LAK on r²SCAN geometries run on 4H-SiC (P63mc) with Tl on 6.25% of the C sites (3.0×10²¹ cm⁻³), periodic array of neutral dopants, site beside 4 Si (hexagonal), at the undoped r2SCAN lattice, site symmetry 3m, no spin-orbit coupling (remark: not checked against measurements; the structure may be peculiar to so small a cell; another form is close in energy, and other methods may prefer it) finished: ΔE on doping of the lowest split VBM level = -0.304 eV, SW of the lowest VBM sublevel = 71 %, energy of the second-lowest VBM-derived level in the doped crystal relative to the undoped VBM = 3.961 eV, spectral weight of the second-lowest VBM-derived level = 11 %
TASK on r²SCAN geometries run on ZnO (P63mc) with As on 2.78% of the Zn sites (1.2×10²¹ cm⁻³), periodic array of neutral dopants, at the undoped r2SCAN lattice, site symmetry m, no spin-orbit coupling (remark: not checked against measurements; another form is close in energy, and other methods may prefer it) finished: ΔE on doping of the lowest split VBM level = -0.023 eV, SW of the lowest VBM sublevel = 42 %, energy of the second-lowest VBM-derived level in the doped crystal relative to the undoped VBM = 0.037 eV, spectral weight of the second-lowest VBM-derived level = 39 %